Calculated properties

scalar-relativistic r²SCAN gives an isolated pair of neutral K and Au atoms (lowest electronic state found, relative to the separate atoms) (remark: not checked against measurements) an interaction potential at an internuclear distance of 2.2 Å of -1.397 eV and an interaction potential at an internuclear distance of 2.4 Å of -2.267 eV.
RPBE predicts that W substituting for Ti adjacent to a vacant Ti site in delta-TiN (in the lowest form on its migration path) (remark: a rival form or path lies close; not checked against measurements) has a lowest eigenvalue of the elastic dipole tensor (positive for lattice expansion) of -4.8 eV, an intermediate eigenvalue of the elastic dipole tensor (positive for lattice expansion) of -4.6 eV and an elastic dipole tensor, max. principal value (> 0 for expansion) of -2.8 eV.
ωB97M-V//ωB97X-D3(BJ) predicts that gaseous Fe(acac)2 (name: bis(acetylacetonato)iron) (remark: not checked against measurements) has an IP_vert of 7.27 eV and an adiabatic IE of 6.85 eV.
rev-vdW-DF2 predicts that the fragmentation of adsorbed CH3C(CH)NCCH3 into CH3C(CH)N and CH3C adspecies on Si-terminated CoSi2(111) (remark: this method missed its lab check) has an activation energy from the adsorbed reactant of 0.94 eV.
r²SCAN+rVV10//rev-vdW-DF2 predicts that the reaction Al(acac)(CH3)* → Al(acac)* + CH3* on Mo(111) (acac: acetylacetonate) (remark: this method puts whole depositions too far uphill) has a reaction energy E_rxn, non-interacting separate adsorbates of 0.15 eV.
rev-vdW-DF2//r²SCAN+rVV10 predicts that the reaction Hf(acac)3* + Cl* → Hf vacancy + HfCl(acac)3(g) at a top Hf atom (originally bonded to 4 O and 3 Cl) on chlorinated monoclinic HfO2(-111), with 9.2 Cl per nm² (1.31 nm² cell) (remark: not checked against measurements; a state may be metastable; crowded by its periodic images; includes the strain of a crowded layer; may include a rearrangement of the surface) has an etch product desorption energy of 1.67 eV.
r²SCAN+rVV10//rev-vdW-DF2 gives the reaction RhCp(CO)2(g) → Rh(s) + 5/2 C2H2(g) + 2 CO(g) (remark: this method missed its lab check, putting depositions too far uphill) a reaction energy (electronic) of 6.97 eV, a Gibbs free energy of reaction at 200 °C and 1 bar partial pressure of each gas of 4.06 eV, a Gibbs free energy of reaction at 300 °C and 1 bar partial pressure of each gas of 3.51 eV and a Gibbs free energy of reaction at 400 °C and 1 bar partial pressure of each gas of 2.97 eV.
DD-PBE0 + transition-state theory with r²SCAN prefactors predicts that hydrogen interstitial defect in a-In-Ga-O, In/Ga = 1/1 (remark: a learned potential made the glass; the activation energy is too high, to judge by measurements) has a standard deviation over samples of the activation energy of the defect's diffusivity at charge +1, 100 to 400 °C of 0.12 eV.
HSE06 ΔSCF on r²SCAN geometries gives an O atom (of a hydroxyl; neighbours Zn at 1.94 Å (which has 4 O), Ga at 2.02 Å (5 O); H at 0.964 Å; 0.96 Å from the defect) at interstitial H (charge -1; as a hydroxyl; nearest metals Zn at 2.4 Å, Zn at 2.4 Å, Ga at 2.5 Å, In at 2.9 Å and Ga at 2.9 Å) in low-density amorphous InGaZnO4 (5.53 g/cm³) (remark: a learned potential made the glass; metals trap two of the electrons, and in HSE06 such forms are almost never as stable as charge +1; includes a lasting rearrangement of the glass; without the cell's charged background, about 0.2 eV higher per unit of positive charge) a ΔBE(O 1s) relative to the O mean in the defect-free film of 1.20 eV.
scalar-relativistic Hartree-Fock predicts that the lithium–cobalt neutral-atom pair in isolation (lowest electronic state found, relative to the separate atoms) (remark: not checked against measurements) has an interaction potential at an internuclear distance of 0.3 Å of 710.6 eV, an interaction potential at an internuclear distance of 0.35 Å of 479.9 eV, an interaction potential at an internuclear distance of 0.4 Å of 337.3 eV, an interaction potential at an internuclear distance of 0.45 Å of 245.6 eV, an interaction potential at an internuclear distance of 0.5 Å of 184.0 eV and an interaction potential at an internuclear distance of 0.6 Å of 108.6 eV.
PBE0-D3(BJ)//ωB97X-D3(BJ) predicts that the gas-phase dissociative electron attachment e⁻ + Ge(allyl)2 → Ge(allyl) + allyl⁻ (remark: not checked against measurements) has a thermodynamic energy threshold E_thr at 0 K of 1.53 eV.
HSE06 on r²SCAN+rVV10 geometries predicts that wz-AlN with a cation-site Sc concentration of 16.7% ((0001) film at 0% biaxial strain, one quasi-random Al40Sc8N48 cell, uniform polarization reversal through the layered hexagonal structure) has a theoretical band gap E_g (at the transition state) of 3.20 eV.
PBEsol at r²SCAN's lattice predicts that Au on Si's site next to interstitial F in diamond cubic Si in Fd-3m (charge +1, Cs but nearly C3v symmetry) (remark: further local modes may be missing) has a defect bond length d_F-Si from a single-k-point calculation in the 64-site supercell of 1.637 Å.
LAK + Boltzmann transport with a constant mean free path predicts that BaAu in Pnma (r2SCAN structure, axes b < c < a) (remark: the same calculation in r2SCAN missed its lab check; the mean Hall coefficient's sign depends on the scattering that is assumed) has an ordinary low-field Hall coefficient R_H for B ∥ a at 295 K (negative for electrons) of -2.68 ×10⁻¹⁰ m³/C, an ordinary R_H (B ∥ b, B → 0, 295 K) of -4.31 ×10⁻¹⁰ m³/C, an ordinary part of the weak-field Hall coefficient at 295 K for H//c (R_H < 0 if electron-like) of 0.570 ×10⁻¹⁰ m³/C and an orientation-averaged normal Hall coefficient at 295 K (low field, negative for n-type conduction) of -2.14 ×10⁻¹⁰ m³/C.
LDA gives wz-GaN with a cation-site Sc concentration of 41.7% ((0001) film at 0% biaxial strain, one quasi-random Ga28Sc20N48 cell, single domain) (remark: not checked against measurements) a stiffness tensor element c11 of 278 GPa, a stiffness tensor element c12 of 149 GPa, a stiffness tensor element c13 of 135 GPa, a stiffness tensor element c33 of 196 GPa and a stiffness tensor element c44 of 74 GPa.
transition-state theory on optB88-vdW//r²SCAN+rVV10 gives the reaction AlEt3 → AlEt2* + Et* (AlEt3 = triethylaluminium) on bare Ru(0001) (1.01 nm² cell, gas at 10 Pa) (remark: r2SCAN+rVV10 missed its lab check on sticking probabilities; an upper limit; no saddle was found; other bonds change too) a log10 of the site-normalised net rate (s⁻¹) at 150 °C, parallel reactions not considered of 4.4, a log10 of the site-normalised net rate (s⁻¹) at 250 °C, parallel reactions not considered of 4.3, a log10 of the site-normalised net rate (s⁻¹) at 350 °C, parallel reactions not considered of 4.3 and a log10 of the site-normalised net rate (s⁻¹) at 450 °C, parallel reactions not considered of 2.5.